Simulation summary

With r2SCAN meta-GGA, we obtain for LiAgSO4 [I-4] an electron band mass of 0.63 m₀.